TASK predicts that an O vacancy with added N near the interface of amorphous Al2O3 on amorphous InGaZnO4 (2.0 Å into the amorphous Al2O3 from interface 1) (remark: one site in one model; a metastable level in HSE06; includes a wider rearrangement of the stack; the same calculation in HSE06 missed its lab check) has a transition level above valence band of amorphous InGaZnO4 (+2/+1) of 1.33 eV.
r²SCAN gives interstitial H at the (111) twin boundary in MnP-type NiSi (one solute atom per 1.14 nm²) (remark: not checked against measurements) a segregation energy from an interstitial site in bulk NiSi (negative if bound) (most stable site) of -0.81 eV.